With PBEsol, we obtain for Zn2STe (P3m1) (remark: doubtful: the gap is so narrow that the bands may be inverted) an electron band mass of 0.10 mₑ.